DFT results

With GGA-PBE, we obtain for the (100) face of ordered TiSi0.5Sn0.5 in No. 31 (3.8 Å thick layer) a density of states within about 0.2 eV of the Fermi level of 0.971 states/eV per atom.
Calculations on YRu2Si2 in I4/mmm with GGA-PBEsol yield a density of states within about 0.2 eV of the Fermi level of 0.507 states/eV per atom.
Calculations on the (111) face of purple gold (AuAl2) (10.4 Å thick layer) with r2SCAN meta-GGA yield a density of states within about 0.2 eV of the Fermi level of 0.482 states/eV per atom.
Calculations on a 2D sheet of Nb1 S1 Te1 in No. 160 (4-layer) with DFT-LDA yield a density of states within about 0.2 eV of the Fermi level of 1.009 states/eV per atom.
With vdW-DF-C09, we obtain for a 2D sheet of Br1 Cl1 O1 V1 in No. 44 (2-layer) a density of states within about 0.2 eV of the Fermi level of 0.439 states/eV per atom, a spin polarisation near the Fermi level of 99.86 % and a largest spin moment on one atom of 1.120 μB.
Calculations on B2 Co1 Ni1 in No. 38 with WC yield a density of states within about 0.2 eV of the Fermi level of 0.525 states/eV per atom and a mean Fermi velocity of 3.234 10⁵ m/s.
With revPBE+D3(BJ), we obtain for the (0001) surface of Mg3Au in P63/mmc (12.7 Å film) (remark: doubtful) a density of states within about 0.2 eV of the Fermi level of 0.315 states/eV per atom.
With r2SCAN meta-GGA, we obtain for a 2D sheet of Mo1 Re1 S4 in No. 59 (2-layer) a density of states within about 0.2 eV of the Fermi level of 0.431 states/eV per atom.
Calculations on a (110) surface slab of Ga2 Ir1 Li1 (ca. 8 Å thick, outermost lithium exchanged for cadmium) with GGA-PBEsol yield a density of states within about 0.2 eV of the Fermi level of 0.423 states/eV per atom.
With GGA-PBE, we obtain for a (100) surface slab of Al1 Sb1 (ca. 14 Å thick, outermost antimony exchanged for bismuth) a density of states within about 0.2 eV of the Fermi level of 0.444 states/eV per atom.
With r2SCAN meta-GGA, we obtain for ThGe2 in Cmmm a density of states within about 0.2 eV of the Fermi level of 0.332 states/eV per atom.
With r2SCAN meta-GGA, we obtain for a (010) surface slab of Ir1 Pt1 (ca. 8 Å thick, outermost iridium exchanged for cobalt) a density of states within about 0.2 eV of the Fermi level of 1.026 states/eV per atom, a spin polarisation near the Fermi level of 3.11 % and a largest spin moment on one atom of 2.191 μB.